Computed values

Task: estimate the r2SCAN+rVV10 result for a neutral Sb monovacancy (V_Sb) in rhombohedral CuSbS3 (R-3) (Sb-rich).
Answer: formation energy 3.73 eV

Q: What does DFT (r2SCAN) give for rhombohedral Cd2HgO3 (R-3m)?
A: The volume is 15.1 Å³/atom.

Q: What does DFT (r2SCAN) give for Pd2MnIn (Fm-3m)?
A: The bulk modulus is 138 GPa.

Task: estimate the RPBE result for hexagonal Cu4Zr3Ge2 (P-62m) (remark: −1.60 eV on another face).
Answer: adsorption energy of N by RPBE -2.13 eV